| Crystal | Case | Method | Remark | Result |
|---|---|---|---|---|
| thermal ALD of Ir on Ir(111) from Ir(acac)(CO)2, then HCHO | doses: 10 Pa for 2 s then 100 Pa for 10 s, with 5 s purges, acac: acetylacetonate | a mean-field microkinetic model on optB88-vdW//rev-vdW-DF2 (worse than guessing on published processes) | this model missed its lab check; the model has no sink for the precursor's carbon, so any that stays limits growth; unlimited, CVD-like growth from an endless supply of gas, with solid C favoured | net areal density of Ir atoms added per cycle at 400 °C 9.3 atoms/nm² |
| thermal ALD of IrSi on Si-terminated IrSi(011) (axes b < a < c) from Ir(Me-amd)(CO)2, then SiH4, then H2 | doses: 10 Pa for 2 s then 100 Pa for 10 s then 100 Pa for 10 s, with 5 s purges, Me-amd: N,N'-dimethylacetamidinate | a mean-field microkinetic model on r2SCAN+rVV10//rev-vdW-DF2 (worse than guessing on published processes) | this model missed its lab check; growth from the precursor alone may be false; the precursor already loosens a ligand as it lands; the model has no sink for the precursor's carbon, so any that stays limits growth; no growth of IrSi, with solid SiO2 favoured; that may be false, as this functional puts deposition too far uphill | net areal density of Ir atoms added per cycle at 200 °C 0.00 atoms/nm²; net areal density of Si atoms added per cycle at 200 °C 0.00 atoms/nm² |